α-cristobalite SiO2(101) surface with 4.9 single silanol groups per nm², band of the C-C stretch of CH3 bonded to C (mixed with the N-C stretch of CH2 bonded to C and N; rock of CH3 bonded to C; the lower in wavenumber of 2 such; one mode per cell) at the reacting site before the step O-Hf(NEtMe)(OH)2* + H2O → O-Hf(OH)3* + HNEtMe (earlier: Hf(NEtMe)4 binds at O-H and loses NEtMe as HNEtMe, then H2O replaces the grafted group's NEtMe with OH, releasing HNEtMe (twice)), 1.6 nm² cell by DFT-PBEsol (remark: not checked against measurements; rough, from few k-points) => absolute IR intensity A per cell (E ∥ surface, both directions summed) 6.4 km/mol